DFT results

compound & case & functional & mean distance from the doped site to its 12 nearest neighbours [Å] & change in volume per atom [%] \\
\hline
Cu3Au-type Ni$_3$In & Mn$_{\mathrm{Ni}}$ center, doped with 16.7% manganese & r²SCAN & 2.658 & 4.335 \\